Compound & Space group & System & Method & Remark & Result \\
\hline
V3W & P4/mmm & neutral V-on-W antisite, 32-atom cell & DFT-HSE06 & - & density of states within about 0.4 eV of the Fermi energy 1.089 states/eV per atom \\
PdSn₅ & Fmmm, No. 69 & Bi on the Sn site (site 1 of 3), site fraction 1/20 & DFT (LDA) & - & density of states within about 0.4 eV of the Fermi energy 0.425 states/eV per atom \\
Ti₄CoAg & P4/mmm, No. 123 & - & MACE-MPA-0 (machine-learned potential) & - & formation energy -0.2 eV per atom \\
RbInS2 & R-3m & - & DFT-HSE06 & - & cell parameter a 6.800 Å; lattice constant b 3.926 Å; c 7.920 Å; calculated density 4.335 g/cm^3; average nearest-neighbor distance 2.823 Å; average bond length from S to its 3 closest atoms 2.666 Å \\
ZnWO4 & P2/c & Ru substituting for W, 1 in 4 & r2SCAN+rVV10 & - & net spin magnetic moment per cell 2 μB; max. atomic spin moment ms 0.992 μB \\
Hf2Sn2S5Se3 & P3m1 & Al substituting for Sn (next to 3 S and 3 Se), 1 in 6 & DFT-r2SCAN & doubtful & net spin magnetic moment per cell 0.228 μB; max. atomic spin moment ms 0.034 μB \\
WMoS4 & - & neutral S-on-Mo antisite in a sheet, 24-atom cell & HSEsol & - & computed widest DOS gap near the Fermi level EF 0.775 eV; computed occupied-unoccupied gap 0.667 eV \\
ZrVN₂ & P4/mmm, No. 123 & - & DFT (LDA) & - & density of states within about 0.4 eV of the Fermi energy 0.779 states/eV per atom; spin polarization ratio near the Fermi energy 31.62 %; max. atomic spin moment ms 0.838 μB \\
IrIn₂O₆ & P4₂/mnm, No. 136 & - & r2SCAN+D3(BJ) & - & computed bandgap 0.0 eV \\
Ga2MnWO8 & Cmmm & - & DFT-r2SCAN & - & magnetization M 0.2 Bohr magnetons per atom \\
SrRhPF & P4/nmm & S substituting for P, 1 in 8 & vdW-DF3-opt1 & - & density of states within about 0.4 eV of the Fermi energy 0.362 states/eV per atom \\
CaMg₂Cu₂(110) & Cmc2₁, No. 36 & film 8.1 angstroms in thickness & HLE17 & - & vacuum work function 3.9 eV \\